Within RPBE, a single germanium atom on the (111) face of nickel (remark: not checked against measurements) is found to have an E$_{ads}$ (vs. isolated atom, negative = bound) of -4.085 eV.
Within GGA-PBEsol, a single adatom of Co on Ru(0001) with one quarter of its top-layer sites taken by Au (remark: the same calculation in r2SCAN+rVV10 missed its lab check on metal adatoms; the added element's arrangement is assumed) is found to have an E$_{ads}$ (vs. isolated atom, negative = bound) of -4.847 eV.